Computed values

Cs2MoOI5 (space group I4mm) was studied in PBEsol+U (remark: not the ground state), where its net magnetization equals 0.11 μB per atom.